Relaxed structures from a DFT study of these cases:
- tetrakis(dimethylamido)hafnium adsorbed on a full inhibitor layer of isopropanol (bound by iPrOH + OH* → C3H7O* + H2O; 5.0 per nm²) on amorphous HfO2 with 6.7 OH per nm²
- the reaction Hf(NMe2)4 → HfC8H24N4(H)* (in which the surface's O-H bond parts, with what it took from the surface in brackets; Hf(NMe2)4 = tetrakis(dimethylamido)hafnium) at a full inhibitor layer of isopropanol (bound by iPrOH + OH* → C3H7O* + H2O; 5.0 per nm²) on amorphous HfO2 with 6.7 OH per nm²
- the reaction [C3H7O]* + Hf(NMe2)4 → NMe2* + [C3H7O]Hf(NMe2)3 (Hf(NMe2)4 = tetrakis(dimethylamido)hafnium) at a full inhibitor layer of isopropanol (bound by iPrOH + OH* → C3H7O* + H2O; 5.0 per nm²) on amorphous HfO2 with 6.7 OH per nm²
- the reaction O-H* + Hf(NMe2)4 → O-Hf(NMe2)3* + HNMe2 (Hf(NMe2)4 = tetrakis(dimethylamido)hafnium) at a full inhibitor layer of isopropanol (bound by iPrOH + OH* → C3H7O* + H2O; 5.0 per nm²) on amorphous HfO2 with 6.7 OH per nm²
- tetrakis(dimethylamido)hafnium adsorbed on a full inhibitor layer of isopropanol (bound by iPrOH + OH* → C3H7O* + H2O; 5.0 per nm²), less one molecule per cell, on amorphous HfO2 with 6.7 OH per nm²
- the reaction Hf(NMe2)4 → HfC8H24N4(H)* (in which the surface's O-H bond parts, with what it took from the surface in brackets; Hf(NMe2)4 = tetrakis(dimethylamido)hafnium) at a full inhibitor layer of isopropanol (bound by iPrOH + OH* → C3H7O* + H2O; 5.0 per nm²), less one molecule per cell, on amorphous HfO2 with 6.7 OH per nm²
- the reaction O-H* + Hf(NMe2)4 → O-Hf(NMe2)3* + HNMe2 (Hf(NMe2)4 = tetrakis(dimethylamido)hafnium) at a full inhibitor layer of isopropanol (bound by iPrOH + OH* → C3H7O* + H2O; 5.0 per nm²), less one molecule per cell, on amorphous HfO2 with 6.7 OH per nm²
- the reaction [C3H7O]* + Hf(NMe2)4 → NMe2* + [C3H7O]Hf(NMe2)3 (Hf(NMe2)4 = tetrakis(dimethylamido)hafnium) at a full inhibitor layer of isopropanol (bound by iPrOH + OH* → C3H7O* + H2O; 5.0 per nm²), less one molecule per cell, on amorphous HfO2 with 6.7 OH per nm²

They can include metastable forms and reference structures, such as a clean host or a free molecule. Learned potentials proposed many of the starting structures, and made any amorphous part.

A molecule (C9H25HfN3O), relaxed in r2SCAN+rVV10:
39
C9H25HfN3O
C -3.153 -0.238 -1.545
C -2.172 -1.392 -1.411
C -2.673 -2.456 -0.446
O -0.927 -0.911 -0.981
H -3.304 0.236 -0.571
H -2.765 0.513 -2.234
H -4.12 -0.583 -1.915
H -2.031 -1.852 -2.4
H -1.941 -3.258 -0.351
H -2.832 -2.017 0.543
H -3.617 -2.884 -0.789
Hf 0.432 0.067 -0.007
C 2.602 -1.575 -1.246
N 2.253 -0.223 -0.856
C 3.255 0.735 -1.263
H 1.816 -2.28 -0.952
H 2.735 -1.669 -2.334
H 3.535 -1.908 -0.77
H 2.96 1.744 -0.97
H 3.407 0.727 -2.354
H 4.23 0.52 -0.801
C -0.109 3.002 1.086
N 0.045 2.058 0.004
C -0.208 2.661 -1.29
H 0.08 2.515 2.044
H -1.123 3.43 1.113
H 0.592 3.844 0.991
H -0.09 1.923 -2.094
H -1.228 3.066 -1.365
H 0.491 3.483 -1.501
C 1.611 -1.049 2.727
N 0.527 -0.523 1.931
C -0.734 -0.534 2.645
H 2.541 -1.032 2.157
H 1.762 -0.459 3.643
H 1.42 -2.087 3.04
H -1.54 -0.127 2.02
H -1.034 -1.549 2.945
H -0.692 0.082 3.556

A slab (C23H68Hf29N4O63), relaxed in r2SCAN+rVV10 with the first 49 atoms held:
187
Lattice="11.0452 0 0 -0.3012 10.8186 0 0 0 35" pbc="T T F"
H 3.936 6.808 6
O 4.147 7.473 6.655
H 0.503 1.544 7.021
H 2.618 3.776 7.005
O 1.034 0.885 7.479
O 1.971 3.436 7.627
H 6.892 8.544 7.691
O 1.544 9.102 7.869
O 9.528 8.735 8.066
Hf 3.057 7.979 8.209
H 4.377 10.627 8.22
O 2.018 6.307 8.3
O 4.565 9.685 8.311
O 6.901 8.257 8.61
Hf -0.088 9.996 8.559
O 10.165 4.413 8.75
Hf 2.333 1.742 8.914
O 4.261 1.958 8.916
Hf 1.026 4.792 8.981
H 6.879 6.044 8.958
O 9.872 0.572 9.287
O 6.962 5.309 9.578
O 7.571 2.533 9.751
Hf 8.725 8.243 9.782
O 1.72 0.124 9.932
Hf 5.617 9.168 10.042
O 1.548 3.061 10.13
Hf 8.717 4.309 10.109
O 3.958 7.954 10.117
Hf 5.618 2.347 10.356
O 9.403 6.454 10.389
O 10.53 9.066 10.431
O 5.564 0.263 10.567
Hf 8.797 1.012 10.78
O 7.66 9.826 10.836
O 0.983 5.385 10.872
O 5.046 4.194 10.951
O 6.887 7.56 10.973
O 9.74 2.813 11.216
Hf 6.206 5.764 11.69
O 1.466 8.172 11.661
Hf 0.733 10.249 11.7
Hf -0.152 6.857 11.828
Hf 0.517 3.438 11.92
O 7.726 4.499 11.956
O 4.279 2.079 12.061
O 6.846 1.814 12.203
Hf 3.387 7.977 12.179
O 5.192 9.052 12.168
O 9.963 0.172 12.263
O 0.988 1.485 12.346
O 4.17 6.111 12.344
O 2.79 10.181 12.544
Hf 5.154 0.299 12.633
O 10.279 5.03 12.577
Hf 4.035 3.988 12.802
O 9.403 8.103 12.796
Hf 7.374 8.67 12.756
O 2.082 3.918 13.165
O 6.747 6.869 13.471
O 6.704 10.451 13.476
Hf 7.466 3.136 13.599
O 5.781 4.278 13.645
O 0.452 9.91 13.729
O 0.407 6.858 13.878
Hf 10.786 1.067 13.989
O -0.066 3.153 14.223
O 3.03 8.121 14.236
O 8.857 1.742 14.271
O 4.431 0.12 14.522
Hf 10.243 5.142 14.554
Hf 10.159 8.606 14.737
O 8.292 4.697 14.841
Hf 2.249 10.089 14.767
O 7.908 8.738 14.878
O 6.539 1.849 15.033
H 5.718 4.992 14.996
Hf 7.897 0.141 15.124
O 1.555 1.218 15.087
O 3.215 5.19 15.076
O 3.873 2.837 15.156
Hf 1.857 3.334 15.165
Hf 1.934 6.794 15.329
Hf 7.485 6.646 15.415
O 9.614 10.519 15.384
O 9.514 6.828 15.564
O 0.762 5.061 15.791
O 0.979 8.597 15.834
O 5.827 5.431 15.91
Hf 4.891 1.384 16.038
O 3.153 10.691 16.718
O 6.196 10.719 16.675
Hf 4.157 4.718 16.897
H 5.974 9.816 16.933
H 7.779 3.503 17.062
O 2.972 6.565 17.126
O 2.4 3.489 17.248
O 7.292 7.323 17.285
H 10.667 3.679 17.351
H 0.949 0.277 17.461
O 5.24 2.868 17.514
H 8.769 8.755 17.451
H 7.883 1.801 17.579
C 7.665 2.822 17.907
H 9.768 6.509 17.922
H 0.183 2.128 18.024
H 2.926 7 17.977
H 0.975 9.465 18.031
C 8.224 8.026 18.082
C 2.694 10.769 18.074
C 0.146 3.209 18.182
C 1.204 10.518 18.2
H 3.209 0.973 18.422
C 1.54 3.776 18.376
C 6.282 2.929 18.521
H 1.46 4.867 18.458
H 3.312 8.782 18.557
H 8.406 3.081 18.666
O 4.552 5.263 18.739
C 9.247 7.075 18.695
H 6.827 9.545 18.767
C 3.482 9.793 18.929
H 4.554 9.989 18.891
H 6.189 3.91 18.983
H 10.609 3.395 19.089
H 6.167 0.868 19.158
H 4.889 7.218 19.22
C 7.511 8.803 19.179
H 0.869 10.8 19.2
H 9.989 7.632 19.276
H 8.743 6.377 19.368
C 6.04 1.869 19.578
H 2.106 2.117 19.624
C 2.162 3.206 19.638
H 3.204 3.51 19.733
C 4.643 6.267 19.716
H 2.474 6.603 19.837
H 6.944 8.121 19.813
H 8.233 9.33 19.803
H 5.035 1.955 19.996
H 3.161 9.838 19.972
H 9.123 0.87 20.106
H 6.712 5.831 20.125
H 6.762 1.981 20.391
H 10.754 1.405 20.529
H 1.611 3.549 20.516
H 8.739 4.44 20.478
C 3.335 6.422 20.487
H 10.047 10.506 20.616
H 0.014 5.452 20.651
C 5.774 5.922 20.673
C 9.956 0.699 20.806
H 3.125 5.513 21.053
H 5.565 4.967 21.165
H 3.404 7.258 21.188
H 5.894 6.689 21.443
H 3.022 1.165 21.574
C 8.79 4.311 21.571
C -0.078 5.28 21.736
H 8.168 3.448 21.828
H 1.619 0.129 21.897
H 7.617 0.093 21.995
N 10.149 4.128 22.037
H 8.325 5.204 22.019
H 0.932 5.159 22.136
N 9.569 0.881 22.191
H 10.544 6.2 22.169
C 2.31 0.843 22.351
H 8.537 9.744 22.517
C 8.225 10.796 22.607
H 3.164 3.379 22.748
N 1.593 1.962 22.914
Hf 10.648 2.392 22.998
H 2.892 0.306 23.116
C 2.489 2.938 23.499
H 8.262 0.165 23.649
H 1.925 3.761 23.959
H 3.116 2.499 24.289
H 8.628 4.062 24.621
N 10.095 2.596 24.944
C 9.097 3.517 25.444
H 0.457 1.194 25.63
C 10.744 1.876 26.022
H 8.304 2.993 25.998
H 9.535 4.259 26.129
H 10.023 1.28 26.601
H 0.195 2.56 26.727

A slab (C23H68Hf29N4O63), relaxed in r2SCAN+rVV10 with the first 49 atoms held:
187
Lattice="11.0452 0 0 -0.3012 10.8186 0 0 0 35" pbc="T T F"
H 3.936 6.808 6
O 4.147 7.473 6.655
H 0.503 1.544 7.021
H 2.618 3.776 7.005
O 1.034 0.885 7.479
O 1.971 3.436 7.627
H 6.892 8.544 7.691
O 1.544 9.102 7.869
O 9.528 8.735 8.066
Hf 3.057 7.979 8.209
H 4.377 10.627 8.22
O 2.018 6.307 8.3
O 4.565 9.685 8.311
O 6.901 8.257 8.61
Hf -0.088 9.996 8.559
O 10.165 4.413 8.75
Hf 2.333 1.742 8.914
O 4.261 1.958 8.916
Hf 1.026 4.792 8.981
H 6.879 6.044 8.958
O 9.872 0.572 9.287
O 6.962 5.309 9.578
O 7.571 2.533 9.751
Hf 8.725 8.243 9.782
O 1.72 0.124 9.932
Hf 5.617 9.168 10.042
O 1.548 3.061 10.13
Hf 8.717 4.309 10.109
O 3.958 7.954 10.117
Hf 5.618 2.347 10.356
O 9.403 6.454 10.389
O 10.53 9.066 10.431
O 5.564 0.263 10.567
Hf 8.797 1.012 10.78
O 7.66 9.826 10.836
O 0.983 5.385 10.872
O 5.046 4.194 10.951
O 6.887 7.56 10.973
O 9.74 2.813 11.216
Hf 6.206 5.764 11.69
O 1.466 8.172 11.661
Hf 0.733 10.249 11.7
Hf -0.152 6.857 11.828
Hf 0.517 3.438 11.92
O 7.726 4.499 11.956
O 4.279 2.079 12.061
O 6.846 1.814 12.203
Hf 3.387 7.977 12.179
O 5.192 9.052 12.168
O 9.966 0.179 12.264
O 0.995 1.492 12.354
O 4.172 6.115 12.351
O 2.786 10.184 12.547
Hf 5.155 0.298 12.634
O 10.279 5.032 12.582
Hf 4.038 3.967 12.819
O 9.405 8.104 12.794
Hf 7.373 8.675 12.753
O 2.073 3.975 13.167
O 6.75 6.878 13.477
O 6.705 10.456 13.472
Hf 7.47 3.146 13.588
O 5.795 4.3 13.633
O 0.45 9.915 13.729
O 0.402 6.862 13.884
Hf 10.785 1.072 13.993
O -0.061 3.158 14.224
O 3.022 8.12 14.238
O 8.857 1.753 14.283
O 4.441 0.086 14.526
Hf 10.245 5.149 14.561
Hf 10.152 8.613 14.732
O 8.292 4.716 14.841
Hf 2.246 10.09 14.769
O 7.918 8.753 14.863
O 6.524 1.857 15.001
O 3.862 2.807 14.971
H 5.717 4.99 14.993
Hf 7.893 0.147 15.124
O 1.55 1.221 15.098
Hf 1.867 3.337 15.149
O 3.224 5.208 15.133
Hf 1.922 6.804 15.333
Hf 7.489 6.668 15.419
O 9.612 10.527 15.384
O 9.521 6.839 15.585
O 0.765 5.056 15.801
O 0.976 8.607 15.835
O 5.829 5.437 15.903
Hf 4.864 1.426 15.983
O 3.147 10.724 16.717
O 6.188 10.765 16.676
H 7.79 3.489 16.858
Hf 4.168 4.818 16.945
H 5.982 9.867 16.969
H 10.776 3.377 17.212
O 2.485 3.475 17.227
O 2.926 6.612 17.165
O 7.209 7.369 17.253
O 5.243 2.943 17.436
H 0.938 0.009 17.532
H 7.888 1.816 17.467
C 7.692 2.857 17.74
H 9.513 8.811 17.66
H 0.407 1.92 17.98
H 9.625 6.306 18.034
H 2.865 7.08 17.998
C 0.252 2.994 18.091
H 1.144 9.264 18.142
C 2.73 10.735 18.087
H 8.089 9.722 18.205
C 1.572 3.705 18.327
C 1.274 10.339 18.27
C 6.331 3.01 18.393
H 1.383 4.785 18.371
H 3.626 8.821 18.434
C 8.727 8.861 18.419
H 3.163 0.945 18.451
H 8.459 3.146 18.459
C 7.918 7.57 18.452
H 8.231 5.452 18.722
H 6.277 4.006 18.835
O 4.596 5.368 18.777
C 8.814 6.374 18.764
C 3.641 9.815 18.886
H 4.675 10.163 18.881
H 10.646 3.155 18.952
H 6.227 0.976 19.066
H 7.177 7.66 19.261
H 0.937 10.621 19.272
H 5.034 7.247 19.439
H 9.214 9.032 19.384
C 6.106 1.981 19.48
C 2.19 3.242 19.637
H 2.2 2.152 19.697
H 3.208 3.616 19.744
C 4.699 6.278 19.841
H 9.25 6.461 19.764
H 9.28 1.266 19.922
H 5.106 2.076 19.907
H 2.557 6.763 19.87
H 3.31 9.736 19.925
H 6.84 2.103 20.282
H 6.721 5.693 20.368
H 1.592 3.615 20.473
C 3.362 6.478 20.552
H 8.608 3.595 20.673
C 5.741 5.779 20.836
H 6.642 9.239 20.796
C 9.571 1.092 20.97
H 10.638 1.351 21.055
H 3.057 5.557 21.053
H 5.744 10.718 21.145
H 9.466 0.023 21.17
H 5.45 4.79 21.206
H 3.451 7.264 21.305
C 6.062 9.76 21.575
C 8.912 3.286 21.686
H 5.825 6.459 21.687
H 9.956 3.608 21.822
H 5.15 9.17 21.758
N 8.764 1.861 21.895
H 4.072 2.76 22.23
H 4.394 1.023 22.33
H 8.295 3.852 22.392
H 7.903 8.15 22.656
N 6.831 9.966 22.784
C 4.423 1.957 22.898
Hf 7.46 1.091 23.26
N 5.752 2.219 23.403
C 7.28 8.722 23.363
H 5.511 4.322 23.58
H 6.435 8.074 23.641
H 3.687 1.872 23.713
C 5.784 3.442 24.183
H 7.871 8.913 24.26
H 10.391 1.569 24.428
H 6.784 3.619 24.592
N 8.434 1.159 25.038
H 5.086 3.401 25.033
C 9.822 1.416 25.346
H 10.281 0.58 25.894
H 6.581 0.807 25.975
H 9.938 2.313 25.973
C 7.633 0.977 26.234
H 7.97 0.113 26.826
H 7.671 1.86 26.889

A slab (C23H68Hf29N4O63), relaxed in r2SCAN+rVV10 with the first 49 atoms held:
187
Lattice="11.0452 0 0 -0.3012 10.8186 0 0 0 35" pbc="T T F"
H 3.936 6.808 6
O 4.147 7.473 6.655
H 0.503 1.544 7.021
H 2.618 3.776 7.005
O 1.034 0.885 7.479
O 1.971 3.436 7.627
H 6.892 8.544 7.691
O 1.544 9.102 7.869
O 9.528 8.735 8.066
Hf 3.057 7.979 8.209
H 4.377 10.627 8.22
O 2.018 6.307 8.3
O 4.565 9.685 8.311
O 6.901 8.257 8.61
Hf -0.088 9.996 8.559
O 10.165 4.413 8.75
Hf 2.333 1.742 8.914
O 4.261 1.958 8.916
Hf 1.026 4.792 8.981
H 6.879 6.044 8.958
O 9.872 0.572 9.287
O 6.962 5.309 9.578
O 7.571 2.533 9.751
Hf 8.725 8.243 9.782
O 1.72 0.124 9.932
Hf 5.617 9.168 10.042
O 1.548 3.061 10.13
Hf 8.717 4.309 10.109
O 3.958 7.954 10.117
Hf 5.618 2.347 10.356
O 9.403 6.454 10.389
O 10.53 9.066 10.431
O 5.564 0.263 10.567
Hf 8.797 1.012 10.78
O 7.66 9.826 10.836
O 0.983 5.385 10.872
O 5.046 4.194 10.951
O 6.887 7.56 10.973
O 9.74 2.813 11.216
Hf 6.206 5.764 11.69
O 1.466 8.172 11.661
Hf 0.733 10.249 11.7
Hf -0.152 6.857 11.828
Hf 0.517 3.438 11.92
O 7.726 4.499 11.956
O 4.279 2.079 12.061
O 6.846 1.814 12.203
Hf 3.387 7.977 12.179
O 5.192 9.052 12.168
O 9.959 0.165 12.264
O 0.981 1.481 12.342
O 4.168 6.108 12.336
O 2.794 10.18 12.545
Hf 5.146 0.297 12.636
O 10.284 5.027 12.577
Hf 4.025 4.005 12.772
O 9.4 8.096 12.793
Hf 7.372 8.67 12.756
O 2.087 3.868 13.17
O 6.736 6.862 13.471
O 6.698 10.448 13.477
Hf 7.456 3.123 13.613
O 5.755 4.239 13.655
O 0.454 9.904 13.728
O 0.408 6.858 13.877
Hf 10.788 1.064 13.989
O -0.07 3.151 14.242
O 3.036 8.115 14.232
O 8.856 1.734 14.267
O 4.42 0.145 14.528
Hf 10.239 5.139 14.554
Hf 10.161 8.595 14.734
O 8.285 4.692 14.837
Hf 2.247 10.093 14.771
O 7.912 8.733 14.868
H 5.71 4.964 15.005
Hf 7.906 0.129 15.124
O 1.565 1.212 15.073
O 6.547 1.834 15.063
O 3.203 5.151 15.053
Hf 1.853 3.341 15.191
O 3.867 2.835 15.345
Hf 1.951 6.787 15.333
Hf 7.472 6.635 15.413
O 9.621 10.511 15.381
O 9.503 6.822 15.563
O 0.759 5.074 15.789
O 0.983 8.584 15.837
O 5.824 5.403 15.916
Hf 4.916 1.336 16.093
O 3.149 10.657 16.729
O 6.224 10.67 16.685
Hf 4.156 4.644 16.893
H 6.046 9.756 16.942
O 3.042 6.548 17.093
H 7.769 3.496 17.235
O 2.329 3.522 17.289
O 7.258 7.343 17.269
H 0.992 0.558 17.447
H 10.598 3.913 17.438
H 8.744 8.757 17.496
O 5.242 2.807 17.581
H 7.87 1.769 17.655
H 9.755 6.524 17.902
H 3.111 7.049 17.906
H 0.818 9.671 17.874
H 0.024 2.3 18.03
C 7.643 2.768 18.04
C 8.187 8.012 18.098
C 1.148 10.675 18.144
C 2.66 10.766 18.075
C 0.061 3.373 18.236
H 3.27 0.939 18.446
C 1.494 3.843 18.421
H 1.487 4.935 18.529
C 6.243 2.837 18.623
O 4.535 5.184 18.749
C 9.195 7.03 18.688
H 2.9 8.729 18.681
H 8.37 2.985 18.825
H 6.788 9.514 18.823
H 4.392 9.683 18.824
C 3.308 9.706 18.947
H 6.125 3.798 19.122
H 1.112 0.083 19.157
H 6.088 0.747 19.161
H 10.556 3.553 19.164
H 4.862 7.15 19.207
C 7.466 8.754 19.214
H 8.667 6.282 19.284
H 9.904 7.55 19.34
C 5.974 1.731 19.625
H 1.987 2.117 19.6
C 2.094 3.201 19.66
C 4.606 6.203 19.711
H 3.15 3.453 19.754
H 2.442 6.556 19.78
H 6.891 8.052 19.818
H 8.184 9.257 19.863
H 4.965 1.815 20.034
H 3.083 9.884 20.002
H 9.026 0.82 20.125
H 6.667 5.77 20.175
H 10.643 1.437 20.486
H 6.686 1.792 20.454
C 3.283 6.375 20.455
H 1.567 3.535 20.557
H 8.749 4.492 20.551
H 10.031 10.515 20.562
C 5.717 5.877 20.699
C 9.897 0.684 20.785
H 0.003 5.482 20.821
H 3.055 5.472 21.026
H 3.346 7.217 21.149
H 5.492 4.934 21.208
H 2.984 1.191 21.548
H 5.822 6.661 21.454
C 8.767 4.298 21.635
H 1.57 0.151 21.818
H 8.146 3.415 21.82
C -0.102 5.255 21.895
N 10.114 4.094 22.126
H 8.281 5.158 22.121
H 7.333 10.779 22.053
N 9.559 0.825 22.187
C 2.272 0.832 22.309
H 0.903 5.104 22.298
H 10.522 6.154 22.374
H 8.623 9.652 22.492
C 8.271 10.687 22.623
H 3.132 3.352 22.844
N 1.565 1.923 22.935
H 2.851 0.247 23.041
Hf 10.615 2.331 23.031
C 2.465 2.861 23.572
H 8.345 0.019 23.68
H 1.905 3.649 24.09
H 3.103 2.37 24.324
H 8.706 4.054 24.782
N 10.062 2.469 24.982
H 0.327 0.922 25.535
C 9.122 3.407 25.556
C 10.653 1.611 25.988
H 8.287 2.891 26.055
H 9.601 4.051 26.311
H 9.891 1.007 26.505
H 0.141 2.191 26.758

A slab (C15H44Hf28O63), relaxed in r2SCAN+rVV10 with the first 49 atoms held:
150
Lattice="11.0452 0 0 -0.3012 10.8186 0 0 0 30" pbc="T T F"
H 3.936 6.808 6
O 4.147 7.473 6.655
H 0.503 1.544 7.021
H 2.618 3.776 7.005
O 1.034 0.885 7.479
O 1.971 3.436 7.627
H 6.892 8.544 7.691
O 1.544 9.102 7.87
O 9.528 8.735 8.066
Hf 3.057 7.979 8.209
H 4.377 10.627 8.22
O 2.018 6.307 8.3
O 4.565 9.685 8.312
O 6.901 8.257 8.61
Hf -0.088 9.996 8.559
O 10.165 4.413 8.75
Hf 2.333 1.742 8.914
O 4.261 1.958 8.916
Hf 1.026 4.792 8.981
H 6.879 6.044 8.958
O 9.872 0.572 9.287
O 6.962 5.309 9.578
O 7.571 2.533 9.751
Hf 8.725 8.243 9.782
O 1.72 0.124 9.932
Hf 5.617 9.168 10.042
O 1.548 3.061 10.13
Hf 8.717 4.309 10.109
O 3.958 7.954 10.117
Hf 5.618 2.347 10.356
O 9.403 6.454 10.389
O 10.53 9.066 10.431
O 5.564 0.263 10.567
Hf 8.797 1.012 10.78
O 7.66 9.826 10.836
O 0.983 5.385 10.872
O 5.046 4.194 10.951
O 6.887 7.56 10.973
O 9.74 2.813 11.216
Hf 6.206 5.764 11.69
O 1.466 8.172 11.661
Hf 0.733 10.249 11.7
Hf -0.152 6.857 11.828
Hf 0.517 3.438 11.92
O 7.726 4.499 11.956
O 4.279 2.079 12.061
O 6.846 1.814 12.203
Hf 3.387 7.977 12.179
O 5.192 9.052 12.168
O 9.965 0.175 12.264
O 0.994 1.489 12.349
O 4.174 6.114 12.35
O 2.787 10.182 12.547
Hf 5.152 0.298 12.633
O 10.28 5.033 12.584
Hf 4.042 3.971 12.817
O 9.406 8.102 12.789
Hf 7.374 8.68 12.751
O 2.079 3.963 13.163
O 6.744 6.882 13.481
O 6.7 10.459 13.472
Hf 7.472 3.144 13.591
O 5.796 4.297 13.637
O 0.451 9.911 13.729
O 0.397 6.863 13.888
Hf 10.787 1.069 13.99
O -0.06 3.156 14.216
O 3.023 8.118 14.239
O 8.861 1.751 14.275
O 4.435 0.105 14.523
Hf 10.239 5.148 14.563
Hf 10.15 8.612 14.731
O 8.289 4.712 14.844
O 7.926 8.76 14.848
Hf 2.248 10.09 14.77
O 6.537 1.863 15.019
O 3.873 2.82 15.013
H 5.729 4.961 15.013
Hf 7.899 0.146 15.121
O 1.557 1.218 15.089
Hf 1.866 3.332 15.143
O 3.222 5.206 15.123
Hf 1.921 6.801 15.33
Hf 7.474 6.67 15.414
O 9.618 10.528 15.386
O 9.506 6.838 15.59
O 0.761 5.05 15.798
O 0.977 8.605 15.835
O 5.836 5.41 15.921
Hf 4.877 1.419 15.999
O 3.16 10.717 16.722
O 6.204 10.754 16.674
Hf 4.154 4.788 16.938
H 7.781 3.474 16.965
H 6.019 9.849 16.959
H 10.727 3.307 17.178
O 2.466 3.464 17.217
O 2.924 6.592 17.157
O 7.134 7.454 17.208
O 5.227 2.908 17.482
H 7.87 1.8 17.57
H 9.533 8.716 17.673
H 0.711 10.716 17.7
H 0.48 1.825 17.753
C 7.667 2.839 17.844
C 0.246 2.862 18
H 2.85 7.038 18.001
H 9.432 6.239 18.062
H 8.162 9.75 18.129
C 2.838 10.616 18.112
H 3.835 8.726 18.192
H 1.272 9.122 18.152
C 1.523 3.628 18.299
H 1.29 4.698 18.372
C 7.817 7.626 18.428
C 8.723 8.852 18.395
C 1.401 10.186 18.356
H 3.284 0.797 18.547
C 6.291 2.989 18.465
H 8.415 3.132 18.583
H 7.968 5.497 18.734
O 4.537 5.325 18.788
C 8.615 6.374 18.777
C 3.809 9.649 18.774
H 4.825 10.044 18.805
H 10.644 2.863 18.878
H 6.218 3.988 18.895
H 6.169 0.96 19.182
H 7.061 7.786 19.213
H 4.927 7.214 19.448
H 9.181 9.016 19.375
H 1.127 10.386 19.396
C 6.05 1.976 19.566
H 2.192 2.056 19.619
C 2.136 3.145 19.603
H 3.135 3.558 19.738
C 4.58 6.249 19.845
H 9.042 6.444 19.782
H 2.442 6.779 19.788
H 3.504 9.42 19.798
H 5.049 2.085 19.985
H 6.778 2.116 20.369
H 1.51 3.46 20.442
H 6.572 5.665 20.466
C 3.21 6.446 20.492
H 2.864 5.512 20.934
C 5.577 5.777 20.896
H 5.262 4.81 21.298
H 3.273 7.196 21.283
H 5.638 6.491 21.72
